DFT results

Q: What does PBEsol give for Si4CGe3 [Amm2] (+1% uniaxial strain along [010])?
A: The longest distance from C to its first shell of neighbours is 2.116 Å and the mean transverse strain is -0.278 %.

Task: estimate the PBEsol result for Si3CGe2 [Imm2] (biaxially strained by +3% in the (001) plane).
Answer: longest distance from C to its first shell of neighbours 2.087 Å and strain normal to the (001) plane -2.577 %

Task: estimate the r2SCAN result for Nb2CSi [Pmmn] (at 12 GPa).
Answer: longest distance from C to its first shell of neighbours 2.356 Å and change in volume -5.508 %

Task: estimate the r2SCAN result for W5Mo2C7 [Cm] (+2.4% strain applied along the [001] axis).
Answer: longest distance from C to its first shell of neighbours 2.258 Å and mean transverse strain -0.493 %

Task: estimate the PBE result for Hf4CN3 [Cmmm].
Answer: longest distance from C to its first shell of neighbours 2.271 Å

Q: What does PBE give for Si8GeCSn6 [Cm] (+1.6% strain applied along the [001] axis)?
A: The longest distance from C to its first shell of neighbours is 2.353 Å and the mean transverse strain is -0.535 %.

Q: What does r2SCAN give for TaMo3CN [Cm] (biaxially strained by +1.5% in the (001) plane)?
A: The longest distance from C to its first shell of neighbours is 2.178 Å and the strain normal to the (001) plane is -1.644 %.

Task: estimate the PBEsol result for Ta5TiC3Si3 [Cm] (biaxially strained by -1.5% in the (001) plane).
Answer: longest distance from C to its first shell of neighbours 2.384 Å and strain normal to the (001) plane 1.684 %

Q: What does PBEsol give for K2BiCPO7 [P21/m] (+4.5% uniaxial strain along [100])?
A: The longest distance from C to its first shell of neighbours is 1.326 Å and the mean transverse strain is -1.257 %.

Task: estimate the r2SCAN result for WMo3C4 [Pmm2].
Answer: longest distance from C to its first shell of neighbours 2.202 Å

Q: What does r2SCAN give for Ta4VCN4 [Cm] (+3% strain applied along the [001] axis)?
A: The longest distance from C to its first shell of neighbours is 2.233 Å and the mean transverse strain is -0.680 %.

Q: What does PBEsol give for WC (tungsten carbide) [Cmcm] (-1.2% strain applied along the [100] axis)?
A: The longest distance from C to its first shell of neighbours is 2.180 Å and the mean transverse strain is 0.436 %.